Calculated properties

monoclinic (P21/c) HfO2 with Ca on 3.12% of the cation sites and Mo on 3.12% of the cation sites, stress-free, one quasi-random Hf30CaMoO64 cell by r2SCAN+rVV10 → effective coordination number (ECN) of Ca 6.7, mean bond length at Ca sites 2.279 Å, effective coordination number (ECN) of Hf 6.7, mean bond length at Hf sites 2.124 Å, effective coordination number (ECN) of Mo 6.0, mean bond length at Mo sites 1.962 Å